Calculated properties

CsKTa2O6 (Fm-3m) was studied in SevenNet-0 (machine-learned potential) (remark: doubtful: the cell and its end members may not have kept one structure), where its energy of mixing from KTaO3 and CsTaO3 in the Pm-3m structure equals 9.527 meV/atom.